According to PET-OMat-S (machine-learned potential), S_Br in caesium bromide in I4/mmm (under -1.5% of biaxial strain in the (001) plane, 1 in 16) has a substitutional energy of 2.81 eV.

According to rev-vdW-DF2, neutral V_S (next to 3 Ta) in MoS4Ta in P-6m2 (24-atom cell) has an average outward relaxation of the first-neighbor shell around the defect of 0.151 Å and a largest displacement of a host atom of 0.322 Å.

According to revPBE, neutral Li_Mn in Cl4Li2Mn in Fmmm (28-atom cell) has a total magnetic moment per cell of 4.005 Bohr magnetons and a maximum atom-resolved spin moment of 4.554 Bohr magnetons.

At the DFT-HSE06 level, a (11-20) slab of magnesium telluride (about 9 Å thick, with S for the outermost Te) shows an electron affinity (EA) of 3.04 eV.

At the DFT-PBEsol level, Br_Te in a sheet of hafnium silicon telluride (under +0.5% of biaxial strain in its plane, 1 in 8) (remark: doubtful) shows a density of electronic states g(E) within roughly 0.4 eV on either side of the Fermi level of 0.280 states/eV per atom.

According to DFT-PBE, neutral V_Si in GeSi in P3m1 (36-atom cell) (remark: doubtful) has a total magnetic moment per cell of 0.250 Bohr magnetons and a maximum atom-resolved spin moment of 0.028 Bohr magnetons.

According to DFT-PBEsol, YSc4Al3N8 in Pm has an E_form of -1.65 eV atom⁻¹.

According to DFT-r2SCAN, Ta_Mo in MoO6W in P4mm (1 in 4) has a unit-cell parameter a of 5.329 Å, a c-axis lattice parameter of 3.996 Å, an average of the 5 shortest interatomic distances from the doping site of 1.930 Å and a lattice volume change on a per-atom basis of 0.831 %.

At the DFT-PBEsol level, a (100) slab of ReSi4V (about 8 Å thick ({001} on the underlying tetragonal axes), with Ga for the outermost Si) shows a density of electronic states g(E) within roughly 0.2 eV on either side of the Fermi level of 0.760 states/eV per atom.

According to rSCAN, CGe7 in P-43m has a volume of 19.8 Å^3/atom.

At the SevenNet-0 (machine-learned potential) level, Sb substituting for Ge in Ge3Si3N8 in P-6 (1 in 6) shows a substitutional energy of 2.52 eV.

According to DFT-r2SCAN, neutral V_B in BCSc in P6_3/mmc (24-atom cell, from the pure elements) has a defect formation energy of 2.27 eV.

According to r²SCAN+rVV10, the (1 0 0) surface plane of Ge2NiPt in Pmn2_1 (3.6 Å film) has a work function φ of 5.11 eV.

According to PET-OMat-S (machine-learned potential), neutral V_Hf in HfN3Ti2 in P-3m1 (24-atom cell, from the pure elements) has a defect formation energy of 2.63 eV.

At the MACE-MPA-0 (machine-learned potential) level, a neutral Al vacancy (site 1 of 5) in InAl5P6 in P3m1 (48-atom cell, from the pure elements) shows a defect formation energy of 3.74 eV.

According to r²SCAN+rVV10, a freestanding sheet of germanous oxide in P4/nmm (1 layer) has an electron effective mass of 0.40 m_0.